DFT results

Pb3SeTe2 in P3m1
functional: PBE
computed energy band gap: 0.68 eV